Simulation summary

trigonal Zr2SeTe3 in P-3m1, #164
functional: DFT-r2SCAN
remark: doubtful: it includes the strain energy of another functional's geometry
ΔH_f: -1.04 eV per atom

trigonal InGa5As6 in P3m1, #156, -3% uniaxial strain along [0001]
functional: MACE-MPA-0+D3(BJ) (machine-learned potential)
mean atomic volume: 23.5 Å³/atom

TaNb2CN2 in P-6m2, +3% biaxial strain in the (0001) plane
functional: DFT-PBEsol
cell parameter a: 3.050 angstrom
c-axis length: 8.483 angstrom
crystallographic density D_x: 9.882 g/cm³
average nearest-neighbor distance ⟨d_NN⟩: 2.240 angstrom
shortest bond length from N to its first coordination sphere: 2.231 angstrom
longest center-to-vertex distance in the N coordination polyhedron: 2.295 angstrom

wurtzite MgS in P63mc, #186
functional: DFT-PBEsol
lowest zone-center optical phonon frequency (negative if imaginary): 84.67 cm^-1
⟨ε_∞⟩: 4.114
expt.: MgS (rock salt, Fm-3m): electronic permittivity = 5.1

orthorhombic ReMoO6 in Amm2, #38
functional: LDA+U
density of states N(E) averaged over approximately E_F ± 0.2 eV: 0.162 states/eV per atom

rhombohedral RuNi3Si4 in R3, #146
functional: PET-OMat-S (machine-learned potential)
VRH shear modulus G: 72.37 GPa
Hill-averaged Young's modulus: 193.7 GPa
elastic constant C11: 282.0 GPa
elastic constant C12: 155.4 GPa
elastic constant C13: 149.2 GPa
elastic constant C33: 324.0 GPa

monoclinic InAlN2 in Cm, #8, +2.4% uniaxial strain along [010]
functional: PET-OMAD-S+D3(BJ) (machine-learned potential)
strain energy per atom: 4.503 meV/atom
uniaxial normal stress (compression negative): 4.778 GPa

cubic perovskite SrNbO3 in Pm-3m
functional: DFT-PBEsol
density of states N(E) averaged over approximately E_F ± 0.2 eV: 0.240 states/eV per atom